PbCdTe2 (R-3m), (11-20) surface, 8.7 Å film
functional: LDA
electron affinity: 4.48 eV